First-principles data

| Crystal | Symmetry | System | Theory | Remark | Result |
|---|---|---|---|---|---|
| (10-11) hexagonal lanthanum yttriate surface | #191 | 8.1 Å film | PBEsol | - | theoretical band gap Eg 2.48 eV |
| Mo4S4Se3Te | Cm | neutral Te-on-Mo antisite (site 1 of 4), 24-atom cell, from the pure elements | HSE06+D3(BJ) | doubtful: it includes the strain energy of another functional's geometry | formation energy E_f 5.71 eV |
| W2Se3Te | P2/m | - | sX-LDA | - | theoretical band gap Eg 1.01 eV |
| monoclinic PbSnSSe | #6 | sheet, 1 layer | GAM | - | theoretical Eg^dir 1.252 eV |